With r2SCAN meta-GGA, we obtain for BaCaPtAs2 (space group C2/m) a ΔE$_{f}$ of -1.16 eV per atom.

Calculations on Cu$_{2}$O$_{5}$Zr$_{2}$ (space group Immm) with r2SCAN meta-GGA yield a ΔE$_{f}$ of -2.50 eV per atom.

With r2SCAN+U+rVV10, we obtain for CO$_{3}$Ti (space group P2$_{1}$) a ΔE$_{f}$ of -2.36 eV per atom.

Calculations on O$_{6}$Ru$_{2}$W (space group P$\bar{4}$2$_{1}$m) with r2SCAN meta-GGA yield a ΔE$_{f}$ of -1.58 eV per atom.

Calculations on CuMn3O4 (space group Cmmm) with r2SCAN+U yield a ΔE$_{f}$ of -1.66 eV per atom.

With r2SCAN meta-GGA, we obtain for N$_{3}$NaSi$_{2}$ (space group Cmc2$_{1}$) a ΔE$_{f}$ of -1.22 eV per atom.

With r2SCAN meta-GGA, we obtain for B$_{16}$O$_{3}$TiY$_{10}$ (space group P$\bar{3}$m1) a ΔE$_{f}$ of -1.18 eV per atom.

Calculations on Tc4Os3Al (space group Pmm2) with r2SCAN meta-GGA yield a ΔE$_{f}$ of -0.10 eV per atom.

Calculations on MoCu6 (space group P3) with r2SCAN meta-GGA yield a ΔE$_{f}$ of 0.05 eV per atom.

Calculations on InOsRe$_{2}$Ta$_{2}$ (space group P$\bar{3}$m1) with r2SCAN meta-GGA yield a ΔE$_{f}$ of -0.14 eV per atom.

Calculations on W$_{4}$Zn$_{3}$ (space group C2/m) with r2SCAN meta-GGA yield a ΔE$_{f}$ of 0.03 eV per atom.

With r2SCAN+rVV10, we obtain for CsPb2BSe4 (space group R3) a ΔE$_{f}$ of -0.61 eV per atom.